Computed values

Q: What does r2SCAN+rVV10 give for a gain peak (mostly the umbrella of CH3 bonded to Si) in the infrared difference spectrum (after less before, reacting groups only, field normal to the surface, 20 cm-1 line width) of the step O-H* + SiMe3(NMe2) → O-SiMe3* + HNMe2 on (OH + H)/Si(100)-(2×1) with one pair on every dimer and all pairs oriented alike along the row (in-plane cell area of 1.2 nm²) (remark: not checked against measurements; this method's intensities are noisy on Si and Ge, and weak ones by twofold or more; the product may have lower forms)?
A: The integrated absorption intensity A gained per cell, as for one IR line of equal height is 15 km/mol.

Task: estimate the r2SCAN+rVV10 result for a gain peak (mostly the O-H stretch of OH bonded to Si) in the infrared difference spectrum (after less before, reacting groups only, field normal to the surface, 20 cm-1 line width) of the step Hf-O-H* + ZrCl4 → Hf-O-ZrCl3* + HCl (earlier: HfCl4 binds at O-H and loses Cl as HCl, then H2O replaces the grafted group's Cl with OH, releasing HCl (three times)) on α-cristobalite SiO2(101) with 4.9 single silanols per nm² (1.6 nm² cell) (remark: not checked against measurements; the product may have lower forms).
Answer: integrated absorption intensity A gained per cell, as for one IR line of equal height 11 km/mol